Calculated properties

- pristine RuAl(110), surface Ru atom (bonded to 6 Al and 4 Ru, and to Si of the adsorbate; 0.1 Å above the adsorbate-free surface's top heavy atom; one of 2 alike) beside reacted SiCl2 (split into ClSi (on Al and Ru) and Cl (on Al and Ru)), surface concentration Γ = 1.00 nm⁻²: r2SCAN ΔSCF on r2SCAN+rVV10 geometries (remark: its lab check passed, but had no case like this; other products may be lower) Ru 3d5/2 relative binding energy (substrate line set to zero) 0.15 eV, Ru 3d5/2 CLS in the initial-state approximation, relative to the substrate peak 0.13 eV, final-state (screening) contribution to the Ru 3d5/2 binding energy shift from the substrate line 0.02 eV